DFT results

| Formula | Symmetry | Case | Theory | Remark | Result |
|---|---|---|---|---|---|
| Cd4MgS4Te | I-4m2 | - | PET-MAD-S 1.6 (machine-learned potential) | - | elastic modulus C44 24.49 GPa; Poisson's ratio νH in the Hill approximation 0.361; longitudinal acoustic velocity (polycrystalline average) 4.087 km s⁻¹; polycrystalline transverse sound velocity 1.905 km s⁻¹; Debye temperature from elastic constants 214.1 K |
| CuGePTe | R3m | - | hybrid DFT (HSE06) | - | volume 23.1 Å³/atom |
| Mg3CdO4 | Pmmm | +1.5% uniaxial strain along [100] | r²SCAN+D3(BJ) | - | static dielectric constant ε0 16.3 |
| Hf2ScN | P63/mmc | +1.2% uniaxial strain along [11-20] | DFT (r2SCAN) | - | calculated band-gap energy 0.00 eV |
| Pt4Zn | I4/m | - | MACE-MPA-0 (machine-learned potential) | - | bulk modulus K 211 GPa |
| Ga2InScN4 | P3m1 | at 4.5 GPa | DFT (r2SCAN) | without LO-TO splitting | highest phonon wavenumber at q = 0 (without LO–TO splitting) 717 1/cm |
| In5NP4 | R3m | -3% uniaxial strain along [0001] | hybrid DFT (HSE06) | - | calculated minimum direct energy gap 0.207 eV |
| CaBa3Se4 | Cmmm | - | hybrid DFT (HSE06) | - | calculated band-gap energy 2.76 eV |
| InAsO4 | I41/amd | - | DFT (r2SCAN) | - | hole eff. mass (directional harmonic avg.) 3.145 m0; Voigt–Reuss–Hill shear modulus 61.94 GPa; VRH Young's modulus 163.7 GPa; elastic modulus C11 236.1 GPa; elastic modulus C12 58.93 GPa |
| Pd2Ca2Si | Immm | - | PET-OMAD-S (machine-learned potential) | - | lowest zone-center optical phonon frequency (negative if imaginary) 107.7 1/cm |
| PtAsO2F6 | Cmmm | - | r²SCAN+D3(BJ) | doubtful: two programs disagree under rVV10 | mean NN distance 1.809 angstrom; average nearest-neighbor distance at the 2-coordinate As site 1.589 angstrom |
| NaLiCuPS4 | I-4 | -1.6% biaxial strain in the (001) plane | r²SCAN+D3(BJ) | - | lowest zone-center optical phonon frequency (negative if imaginary) 70.22 1/cm; average high-frequency dielectric constant 5.120; long-wavelength index of refraction (isotropic average) 2.263; optical birefringence (extraordinary minus ordinary) 0.029 |
| Cu2IrAg | P4/mmm | - | optB88-vdW | doubtful: it includes the strain energy of another functional's geometry | E_f 0.17 eV per atom |
| Ru4Sr2SiGe3 | Amm2 | - | HISS | - | calculated band-gap energy 0.00 eV |
| Rb2CsIrCl6 | I4/m | - | DFT-PBEsol | - | average high-frequency dielectric constant 3.057; long-wavelength index of refraction (isotropic average) 1.748; optical birefringence (extraordinary minus ordinary) 0.010 |
| Zn4CdSe3Te2 | R3m | - | N12 | - | volume 25.9 Å³/atom |